First-principles data

crystal; system; method; remark; G_rel of the reactant complex (RC) at 25 °C, with the infinitely separated reactants set to zero [kJ/mol]; G(TS1) − G(separated reactants) for Si–F formation at 25 °C [kJ/mol]; G_rel of the intermediate (adduct, 25 °C, separated reactants as reference) [kJ/mol]; Gibbs energy of the Si–N cleavage transition state (TS2) at 25 °C measured from the reactants at infinite separation [kJ/mol]; ΔG of the product complex vs. separated reactants (25 °C) [kJ/mol]
the aqueous cleavage of the Si-N bond of Si(NHSiH3)2(OH)-NHSiH3 (a cluster model of silicon nitride) by HF2⁻ with NH4⁺; 3 further explicit waters, etchant at 1 mol/L, its parts already together, associative path; PBE0-D3(BJ)/SMD//B3LYP-D4; this method missed its lab check; 29.5; 59.4; 7.7; 17.4; -24.2